First-principles data

compound, space group, system, method, remark, result
TiSi2, Cmcm, Al on Ti's site, RPBE, not checked against measurements, "formation energy relative to that of Al's most stable site (extreme Ti-rich limit, where a native defect costs no energy) 3.73 eV; formation energy relative to that of Al's most stable site (extreme Si-rich limit, where a native defect costs no energy) 0.45 eV; formation energy relative to that of Al's most stable site (chemical potentials midway between their two extremes) 2.09 eV"
gaseous MgCl(NH2), -, name: amidochloromagnesium, PBE0-D3(BJ)//ωB97X-D3(BJ), not checked against measurements, vertical ionization energy 9.12 eV; adiabatic ionization energy 8.85 eV; vertical electron affinity 0.25 eV; adiabatic electron affinity 0.71 eV; anion vertical detachment energy 1.41 eV
gaseous Li(iPrCp), -, -, PBE0-D3(BJ), -, shortest Li-C distance (centre to ligand) 2.078 Å; longest Li-C distance (centre to ligand) 2.098 Å; intrinsic atomic orbital charge on the central Li 0.93 e; Bader charge on the central Li 0.87 e
gaseous AsOI⁻, -, "doublet, anion of: iodooxoarsenic", ωB97X-D3(BJ), -, harmonic wavenumber (mode 1 of 3 in ascending order) 136 cm-1; harmonic wavenumber (mode 2 of 3 in ascending order) 209 cm-1; harmonic wavenumber (mode 3 of 3 in ascending order) 942 cm-1
BaIn2, "Imma, No. 74", "r2SCAN structure, axes a < b < c", HSE06 + Boltzmann transport with a constant mean free path, the same calculation in r2SCAN missed its lab check, ordinary weak-field Hall coefficient at 295 K (negative if electron-like) (field along a) 8.26 ×10⁻¹⁰ m³/C; ordinary weak-field Hall coefficient at 295 K (negative if electron-like) (field along b) 17.2 ×10⁻¹⁰ m³/C; ordinary weak-field Hall coefficient at 295 K (negative if electron-like) (field along c) 2.39 ×10⁻¹⁰ m³/C; ordinary weak-field Hall coefficient at 295 K (negative if electron-like) (averaged over directions) 9.28 ×10⁻¹⁰ m³/C
"clean (010)-oriented NiSi surface (Pnma convention, b shorter than a and c)", -, "C atom (bonded to 3 H and Al) of intact adsorbed AlMe2Cl, coverage 0.89 per nm²", PBEsol ΔSCF on r2SCAN+rVV10 geometries, "not checked against measurements; the thin slab distorts; the surface is metastable, as it has a lower form; at best metastable, as a reacted form is lower", "core-level C 1s binding-energy shift (relative to C bonded to 3 H and Al in gaseous AlMe2Cl, after adding the adsorbate-free surface's work function) -1.62 eV"
Ge(100)-(2×1) surface with every surface dimer terminated by one Cl per atom, -, "etch step (*Ge)2GeCl2 + HCl(g) → (*Ge)GeCl3 + *GeH (HCl breaking the Ge-Ge back bond; once the site has reacted with 1 Cl2), 1.28 nm² cell", transition-state theory on rev-vdW-DF2//r2SCAN+rVV10, r2SCAN+rVV10 missed its lab check on barriers; a lower path may exist; includes the strain of a crowded layer, "log10 of the rate of crossing the barrier in s⁻¹ (from the gas at 1 Torr, per free site, 25 °C) -8.6; log10 of the rate of crossing the barrier in s⁻¹ (from the gas at 1 Torr, per free site, 250 °C) -3.5; log10 of the rate of crossing the barrier in s⁻¹ (from the gas at 1 Torr, per free site, 600 °C) -0.6; log10 of the rate constant of crossing the barrier in s⁻¹ (from the adsorbed state, 25 °C) -1.7"
As vacancy close to the interface between Al2O3 and the cation-terminated (001) surface of In0.5Ga0.5As, -, "1.9 Å into the In0.5Ga0.5As from interface 2, the lower cation-terminated (001) face of In0.5Ga0.5As against Al2O3, at a site bonded to 2 Ga + 2 In", HISS, one site in one model; one charge is only metastable; the defect moves or rebonds away from this site; includes a wider rearrangement of the stack; the same calculation in HSE06 missed its lab check, transition level above valence band of In0.5Ga0.5As (-1/-3) 1.52 eV; transition level above valence band of In0.5Ga0.5As (-2/-3) 1.19 eV
gas-phase reaction ZrCl3(SH) → ZrCl3 + SH, -, -, a collision-limit estimate on ωB97M-V//PBE0-D3(BJ), not checked against measurements, log10 of an upper bound on the high-pressure rate constant in s⁻¹ (200 °C) -22.3; log10 of an upper bound on the high-pressure rate constant in s⁻¹ (300 °C) -15.5; log10 of an upper bound on the high-pressure rate constant in s⁻¹ (400 °C) -10.7
scission of surface-bound Ti(NH)Br4 into surface-bound TiBr4 and NH on the N/Ti termination of TiN(100), -, -, rev-vdW-DF2, this method puts whole depositions too far uphill, reaction energy (each species adsorbed separately) 0.34 eV
adsorbed Au cluster of size n = 6 on Rh(111), -, "lowest form found, unreacted with the surface", r2SCAN+rVV10, "this method missed its lab check; a larger cell may hold a lower, longer shape; the slab's magnetism may be an artefact", binding energy per atom against isolated adatoms (positive if bound) 0.31 eV; energy to detach one atom as an isolated adatom 0.54 eV; energy per atom relative to the bulk metal 0.04 eV; binding energy per atom against free atoms (positive if bound) 3.78 eV; energy to split into adsorbed clusters of 4 and 2 atoms 0.84 eV; energy to split into adsorbed clusters of 3 and 3 atoms 0.79 eV
tetragonal polymorph of HfO2 (P42/nmc) with 6.25% of its cation sites taken by Ba and 6.25% by Mo, -, "stress-free, one quasi-random Hf28Ba2Mo2O64 cell", r2SCAN+rVV10, "the tetragonal cell is distorted, and is tetragonal only on average", volume per cation site 34.24 Å³